Computed values

CTe2 (space group P-3m1) by LDA (remark: doubtful: it includes the strain energy of another functional's geometry) → total-energy difference E − E_Ibam 30.94 meV per atom